{"formula": "GaN", "case": "As_N-Zn_Ga, charge 0, spin 1/2, about Cs symmetry, nucleus: Ga with 3 N at 1.92 to 1.93 Å and 1 As at 2.29 Å, 2.29 Å from the atom with the most spin", "xc": "r2SCAN on HSE06 geometries", "remark": "the isotropic part lacks core polarization; in a test radical the isotropic part was over 25% off the all-electron value", "isotropic hyperfine parameter a(⁶⁹Ga) [MHz]": -41.1, "anisotropic part (A∥ − a_iso)/2 of the ⁶⁹Ga hyperfine interaction [MHz]": 2.89}